{"formula": "pristine Cu(111)", "case": "ordered monolayer of the carboxylic acid C3H6O2 (R-COOH → RCOO* + ½ H2, R = ethyl), 3.64 molecules/nm², 1 per cell", "xc": "optB88-vdW on rev-vdW-DF2 geometries", "remark": "not checked against measurements", "reaction energy per molecule (from the uncoated surface and the gas, negative if favourable) [eV]": -0.85}